Compound & Symmetry & System & Method & Remark & Result \\
\hline
NbO8TaY2 & I-4, No. 82 & (1,1) superlattice & PBEsol & - & ΔE_f -3.3 eV per atom \\
NiPtTi6 & Pm-3, No. 200 & (1,1) superlattice & PBEsol & - & computed energy gap 0.0 eV \\
scheelite GeO4Zr & - & - & DD-RSH-CAM & - & computed energy gap 7.0 eV \\
BiHfSb & Pma2, No. 28 & (2,2) superlattice & r²SCAN & - & incompressibility 85 GPa \\
Au4LaSn4Sr & P4mm, No. 99 & (1,1) superlattice & r²SCAN & - & ΔE_f -0.6 eV per atom \\
Sb2SSe2 & - & sheet, two layers, turned 180°, Se over Se & HSE03 & - & CBM depth below vacuum 4.8 eV \\
Pd2AlGa & P4/mmm & 3 + 3 superlattice & HSE06 & - & atomic volume 14 Å^3/atom \\
CsGaKPb2Tl & Pmm2, No. 25 & (1,1) superlattice & PET-OMat-S (machine-learned potential) & - & elastic-constant Debye temperature T_D 102.7 K \\
AgCuGaRuSc4 & R3m, No. 160 & (1,1) superlattice & SevenNet-0 (machine-learned potential) & - & elastic-constant Debye temperature T_D 233.4 K \\
SSc4SeTe2 & R3m, No. 160 & (1,1) superlattice & PBEsol & - & computed energy gap 0.0 eV \\
Ge4HfTi & Amm2, No. 38 & - & rMS-RPBEl & doubtful: it includes the strain energy of another functional's geometry & ΔE_f -0.5 eV per atom \\
HNbSSe & R3m, No. 160 & (2,2) superlattice & HSE06+D3(BJ) & - & atomic volume 15 Å^3/atom \\